First-principles data

When a Mg–Ge defect pair (Mg_{Al}–Ge_{Al}) in alpha-Al2O3 in R-3c (charge -1, spin 1/2, about C3 symmetry, nucleus: O with 2 Al at 1.83 to 1.84 Å, 1 Ge at 2.02 Å and 1 Mg at 2.11 Å, 2.02 Å from the atom with the most spin, mean of 3 alike) is calculated with PBEsol on HSE06 geometries (remark: this charge is never the stable one), the isotropic hyperfine interaction with the oxygen-17 nucleus is -54.4 MHz, the uniaxial hyperfine constant b of the oxygen-17 nucleus (A∥ = a + 2b) is -9.71 MHz, the CQ(¹⁷O) is 3.18 MHz and the site spin magnetisation (Voronoi-cell integration) is 0.061 electrons. When a vacancy–Al defect pair (V_{O}–Al_{Zr}) in baddeleyite (ZrO2) (charge +2, spin 1/2, on the O site with 3 Zr at a mean 2.09 Å, about C1 symmetry, nucleus: O with 3 Zr at 2.07 to 2.16 Å, 2.76 Å from the atom with the most spin) is calculated with PBEsol on HSE06 geometries, the isotropic hyperfine interaction with the oxygen-17 nucleus is -4.83 MHz, the uniaxial hyperfine constant b of the oxygen-17 nucleus (A∥ = a + 2b) is -5.16 MHz, the CQ(¹⁷O) is -1.05 MHz and the site spin magnetisation (Voronoi-cell integration) is 0.032 electrons. When W on Hf's site next to a vacancy of O in monoclinic HfO2 in P21/c (charge 0, spin 1, on the O site with 4 Hf at a mean 2.20 Å, about C1 symmetry, nucleus: O with 1 W at 2.16 Å and 3 Hf at 2.17 to 2.20 Å, 2.16 Å from the atom with the most spin) is calculated with HSE06, the isotropic hyperfine interaction with the oxygen-17 nucleus is 1.90 MHz, the uniaxial hyperfine constant b of the oxygen-17 nucleus (A∥ = a + 2b) is 2.47 MHz, the CQ(¹⁷O) is -1.88 MHz, the asymmetry parameter η is 0.33, the site spin magnetisation (Voronoi-cell integration) is 0.059 electrons and the integrated s spin density inside the atomic PAW sphere is -0.001 electrons. When an Y–C defect pair (Y_{Zr}–C_{O}) in ZrHfO4 in Pc (polar orthorhombic phase, Hf and Zr in alternate (001) planes, charge +2, spin 1/2, on the O site with 2 Hf and 2 Zr at a mean 2.19 Å, about C1 symmetry, nucleus: O with 1 C at 1.39 Å, 2 Zr at 2.19 to 2.36 Å and 1 Hf at 2.27 Å, 1.39 Å from the atom with the most spin) is calculated with r2SCAN on HSE06 geometries (remark: in a test radical the isotropic part was over 25% off the all-electron value), the isotropic hyperfine interaction with the oxygen-17 nucleus is -18.2 MHz and the uniaxial hyperfine constant b of the oxygen-17 nucleus (A∥ = a + 2b) is -13.1 MHz.